First-principles data

| compound | case | theory | remark | result |
|---|---|---|---|---|
| clean Ir(111) surface | Si atom (in C3H9Si; bonded to 3 C, and to Ir of the surface) of reacted SiHMe3 (split into C3H9Si (on Ir) and H (on Ir)), coverage 0.98 per nm² | r2SCAN+rVV10 | other products may be lower | bond length Si-C 1.88 Å; bond length Si-Ir (to the surface) 2.43 Å; height above the adsorbate-free surface's top heavy atom 2.6 Å |
| clean Cu(111) surface | Si atom (in C2H6Si; bonded to 2 C, and to 3 Cu of the surface) of the adsorbed product of the step SiMe3* → SiMe2* + Me* (earlier: SiMe3(NMe2) dissociates at its bond to NMe2), coverage 1.14 per nm² | r2SCAN+rVV10 | the product may have lower forms | bond length Si-C 1.89 Å; shortest bond length Si-Cu (to the surface) 2.29 Å; longest bond length Si-Cu (to the surface) 2.74 Å; height above the adsorbate-free surface's top heavy atom 1.9 Å |
| clean Ge(100)-p(2×2) surface with asymmetric dimers | Si atom (in C3H9Si; bonded to 3 C, and to Ge of the surface) of the adsorbed product of the step SiMe3(NMe2) → SiMe3* + NMe2*, coverage 0.78 per nm² | r2SCAN+rVV10 | the product may have lower forms | bond length Si-C 1.87 Å; bond length Si-Ge (to the surface) 2.39 Å; height above the adsorbate-free surface's top heavy atom 1.8 Å |
| amorphous SiO<sub>2</sub> with 4.1 OH groups/nm² | Si atom (in a molecule with no bond to the surface; bonded to C and 3 Cl) of intact adsorbed Si(nPr)Cl3, coverage 0.69 per nm² | r2SCAN+rVV10 | one small patch, and a learned potential made the glass; the surface is metastable, as it has a lower form | bond length Si-C 1.84 Å; shortest bond length Si-Cl 2.02 Å; longest bond length Si-Cl 2.06 Å; height above the adsorbate-free surface's top heavy atom 0.7 Å |
| β-Si3N4(0001) with 6.0 NH2 and 6.0 NH per nm² | Si atom (in C3H9Si; bonded to 3 C, and to N of the surface) of the adsorbed product of the step N-H* + SiMe3Cl → N-SiMe3* + HCl, coverage 0.67 per nm² | r2SCAN+rVV10 | the product may have lower forms | bond length Si-C 1.87 Å; bond length Si-N (to the surface) 1.72 Å; height above the adsorbate-free surface's top heavy atom 1.7 Å |
| Ru(0001)-(2×2) with 0.25 ML of O in hcp sites | Si atom (in C3H9Si; bonded to 3 C, and to O of the surface) of reacted SiHMe3 (split into C3H9Si (on O) and H (on Ru)), coverage 0.99 per nm² | r2SCAN+rVV10 | other products may be lower | bond length Si-C 1.86 Å; bond length Si-O (to the surface) 1.70 Å; height above the adsorbate-free surface's top heavy atom 1.9 Å |